We ran B2GP-PLYP-D3(BJ)//ωB97X-D3(BJ) on the gas-phase dissociative ionization e⁻ + TiCp(NMe2) → TiCp⁺ + NMe2 + 2 e⁻ (remark: not checked against measurements) and found that its 0 K thermochemical limit for the reaction is 9.22 eV.